Computed values

| Formula | Case | Method | Remark | Energy cost of moving the O atom from the film into the electrode [eV] |
|---|---|---|---|---|
| (001)-oriented polar orthorhombic Hf0.5Zr0.5O2 (space group Pca2_1) between short-circuited (111)-oriented silver electrodes | 8 cation planes thick, ordered alloy, fcc Ag strained to fit the film, abrupt single-domain model, polarization counted from cubic fluorite, polarized from bottom to top, with one O moved from the film's outermost layer into the electrode at the top interface, one per 79 Å², neutral cell | PBEsol with a finer k-mesh on r2SCAN+rVV10 geometries | the same calculation in r2SCAN+rVV10 missed its lab check; includes a change in the film far from the defect | 4.21 |
| ferroelectric Pca2_1 ZrO2(001) film sandwiched between O-terminated RuO2(100) electrodes under short-circuit conditions | 8 cation planes thick, rutile RuO2 strained to fit the film, abrupt single-domain model, polarization counted from cubic fluorite, polarized from bottom to top, with one O moved from the film's outermost layer into the electrode at the top interface, one per 80 Å², neutral cell | spin-polarized r2SCAN+rVV10 on geometries relaxed without spin | the same calculation in r2SCAN+rVV10 missed its lab check; an electrode reconstructed; an energy is sensitive to spin; the film's middle turned into the tetragonal phase | 4.87 |
| (001)-oriented polar orthorhombic HfO2 (space group Pca2_1) between short-circuited (110)-oriented iridium electrodes | 8 cation planes thick, fcc Ir strained to fit the film, abrupt single-domain model, polarization counted from cubic fluorite, polarized from bottom to top, with one O moved from the film's outermost layer into the electrode at the bottom interface, one per 79 Å², neutral cell | LDA on r2SCAN+rVV10 geometries | the same calculation in r2SCAN+rVV10 missed its lab check | 4.60 |
| a shorted capacitor of polar (Pca21) HfO2 (001) between Ti-ended TiN(111) electrodes | 8 cation planes thick, rock-salt TiN strained to fit the film, abrupt single-domain model, polarization counted from cubic fluorite, polarized from bottom to top, with one O moved from the film's outermost layer into the electrode at the bottom interface, one per 79 Å², neutral cell | r2SCAN+rVV10 | this method missed its lab check; an electrode reconstructed; the defect may be spread over several sites; includes a slide or shear of the stack | 0.62 |